First-principles data

With PBEsol+SOC, we obtain for InGa3PSb3 in Amm2 (+3% biaxial strain in the (100) plane) a computed band gap of 0.00 eV. With PBEsol, we obtain for Fe<sub>5</sub>CoNi in R3m, No. 160 ((10-10) in-plane biaxial strain of +1.5%) (remark: doubtful) a computed band gap of 0.00 eV. Calculations on YSn<sub>2</sub> in I4<sub>1</sub>/amd, No. 141 with PBEsol yield a computed band gap of 0.00 eV. Calculations on TaNb<sub>6</sub>WC<sub>4</sub> in P3m1, No. 156 ((0001) in-plane biaxial strain of +0.5%) with PBEsol+DMFT yield a computed band gap of 0.00 eV. With r2SCAN, we obtain for InAl<sub>2</sub>As<sub>3</sub> in Imm2, No. 44 a computed band gap of 1.63 eV. Calculations on BaIrO<sub>2</sub> in Cmcm, No. 63 ((010) in-plane biaxial strain of -1%) with MGGAC yield a computed band gap of 0.00 eV. With r2SCAN, we obtain for K<sub>2</sub>SiH<sub>6</sub> in Fm-3m, No. 225 a computed band gap of 2.53 eV. Calculations on CoNiSn<sub>2</sub> in P2<sub>1</sub>/m, No. 11 with r2SCAN yield a computed band gap of 0.00 eV.